| Compound | Case | Method | Remark | Result |
|---|---|---|---|---|
| reaction MoCp(CO)(NO)* → MoCp(NO)* + CO* on Mo(111) | - | harmonic transition-state theory on r2SCAN+rVV10//rev-vdW-DF2 | the same calculation in rev-vdW-DF2 missed its lab check on barriers; a reactant or product has no intact minimum; further bonds break past the saddle | log10 of the rate constant of the forward reaction in s⁻¹ at 200 °C 12.9; log10 of the rate constant of the forward reaction in s⁻¹ at 300 °C 12.8; log10 of the rate constant of the forward reaction in s⁻¹ at 400 °C 12.7 |
| Ru(acac)2 → Ru(acac) + acac (all species adsorbed on Ru(10-11)) | acac: acetylacetonate | harmonic transition-state theory on optB88-vdW//rev-vdW-DF2 | the same calculation in rev-vdW-DF2 missed its lab check on barriers; no saddle, and the path may rise further | log10 of the rate constant of the forward reaction in s⁻¹ at 200 °C 3.9; log10 of the rate constant of the forward reaction in s⁻¹ at 300 °C 5.7; log10 of the rate constant of the forward reaction in s⁻¹ at 400 °C 6.9 |
| decomposition of surface-bound O3 to surface-bound O2 and oxygen adatom on Rh(211) | - | harmonic transition-state theory on RPBE//rev-vdW-DF2 | it probably has a faster way to split; no saddle, as the path falls straight to the products | log10 of the rate constant of the forward reaction in s⁻¹ at 200 °C 6.2; log10 of the rate constant of the forward reaction in s⁻¹ at 300 °C 7.2; log10 of the rate constant of the forward reaction in s⁻¹ at 400 °C 7.8; log10 of the site-normalized backward rate constant in s⁻¹ at unit coverages, 300 °C -15.6; log10 of the reaction probability per gas-surface collision at 300 °C 0.0 |